DFT results

crystal; symmetry; case; theory; maximum spin magnetic moment on a single atom [Bohr magnetons]; largest magnitude of the atomic orbital moment μ_L [Bohr magnetons]
GdVO4; P4/nbm; uniaxial strain ε = -3% along [110]; optB86b-vdW+U+SOC; 6.800; 0.007